[RPBE//rev-vdW-DF2] adsorbed CCHO on Ir(111) (remark: the same calculation in rev-vdW-DF2 missed its lab check): formation energy taking CH4(g), H2O(g) and H2(g) as reference states = 3.33 eV
[rev-vdW-DF2] transfer of one CH3CH(CH2)CH3 ligand from adsorbed Al(CH3CH(CH2)CH3)2(Me-amd) to the Al/Sc-terminated Al3Sc(111) surface to leave adsorbed Al(CH3CH(CH2)CH3)(Me-amd), Me-amd: N,N'-dimethylacetamidinate (remark: this method missed its lab check): activation energy from the adsorbed reactant = 0.67 eV, apparent activation energy relative to the gas-phase reactant = -0.92 eV
[HSE06-D3(BJ)//r2SCAN+rVV10] amorphous Ta2O5 with 4.7 OH per nm², reaction Ru(tmm)(CO)3 → Ru(tmm)(CO)2* + CO (Ru(tmm)(CO)3 = tricarbonyl(trimethylenemethane)ruthenium) at a full inhibitor layer of trimethoxy(propyl)silane (bound by Si(nPr)(OMe)3 + H* → SiC5H13O2* + CH4O; 1.6 per nm²), less one molecule per cell,, 1.27 nm² cell (remark: not checked against measurements; an unconfirmed saddle; one patch of a glass that a learned potential made; the slab has a lower form): ETS relative to the separated reactants = 0.86 eV, activation energy from the adsorbed state = 1.65 eV, ΔETS, inhibited minus uninhibited surface, each at its best site = 0.21 eV
[HSE06 hybrid DFT] diamond cubic Si (Fd-3m), Y on Si's site, charge -1, Y relaxed off the site (remark: from a small supercell, whose images affect the defect strongly; rough, as an atom is too loosely held to be harmonic): Y–Si stretching force constant for the 3 nearest Si atoms among the neighbors of Y and of its initial site = 6.0 eV/Å², stretching constant k(Y–Si) for the 4th nearest Si among atoms neighboring Y or its starting site = 4.7 eV/Å²
[HSE06 ΔSCF] bilayer of a-Al2O3 on top of a-InGaZn4O7, mean line of the regular Zn atoms inside the amorphous InGaZn4O7 in a stack (remark: one small model of the interface): Zn 2p3/2 core level to amorphous InGaZn4O7 VBM energy separation (calibrated to one measured peak) = 1019.21 eV
[r2SCAN-D4//ωB97X-D3(BJ)] dissociative attachment process e + IrOF4 → F + IrOF3⁻ in the gas phase (remark: not checked against measurements; a ground state's spin is unsure): minimum energy thermochemically required for the reaction at 0 K = -1.05 eV
[DD-r2SCAN] BN (F-43m), vacancy of B next to interstitial H, in its lowest form at each charge (remark: not checked against measurements): lowest principal elastic dipole moment at charge -1 and EF = Ev (positive sign: defect expands the lattice) = 3.0 eV, middle eigenvalue of the elastic dipole tensor, charge state -1, EF at the valence band maximum (positive for lattice expansion) = 5.6 eV, highest principal component of the elastic dipole tensor, P_max (charge state -1, Fermi level at the valence band maximum, positive for expansion of the host) = 10.0 eV
[PBE0-D3(BJ)//ωB97X-D3(BJ)] gas-phase dissociative ionization e⁻ + MePO3H2 → CH2P(O)(OH)2 + H⁺ + 2 e⁻, parent molecule: methylphosphonic acid (remark: not checked against measurements): minimum energy thermochemically required for the reaction at 0 K = 17.92 eV
[RPBE] O at the coincidence interface of Cu(111) with C-terminated 3C-SiC(-1-1-1), one solute atom per 0.72 nm², matched at 13:9 surface cells, rotated by 13.9°, SiC strained by -1.4% and -1.4% (remark: the same calculation in r2SCAN missed its lab check; an idealized interface, with no sites tried inside the SiC): effect of solute on work of separation, per solute atom, Rice-Wang (positive = cohesion-enhancing, negative = embrittling), Cu-side fracture surface carrying the solute = -0.70 eV
[PBE0-D3(BJ)//ωB97X-D3(BJ)] gaseous Rh(allyl)(CO)2, name: (allyl)dicarbonylrhodium (remark: not checked against measurements): first vertical ionization energy = 8.03 eV, adiabatic ionization energy (AIE) = 7.88 eV, adiabatic electron affinity (EA_a) = 0.45 eV, vertical detachment energy of the anion = 1.07 eV
[DFT-LDA] Ba-substituted polar orthorhombic ZrO2 with Ba on 3.12% of cation sites and 1.56% of the O sites vacant to compensate it, (111)-oriented film, ε = +1% (biaxial), one Zr31BaO63 special quasirandom structure, monodomain, x1 along the long cell axis, x3 along P referenced to fluorite (remark: not checked against measurements): elastic tensor component C44 = 81 GPa, elastic tensor component C55 = 80 GPa, elastic tensor component C66 = 110 GPa
[transition-state theory on RPBE//r2SCAN+rVV10] hydroxylated α-Al2O3(0001) surface (15.3 bridging OH nm⁻²), reaction O-H* + O-WCl4* → (O)2WCl3* + HCl (later ligand exchange; following O-H* + WCl5 → O-WCl4* + HCl; the grafted W is bonded to one O of the surface), 1.37 nm² slab cell (remark: r2SCAN+rVV10 missed its lab check on barriers): log10 k (k in s⁻¹) at 100 °C = 0.1, log10 k (k in s⁻¹) at 200 °C = 2.8, log10 k (k in s⁻¹) at 300 °C = 4.5, log10 k (k in s⁻¹) at 400 °C = 5.7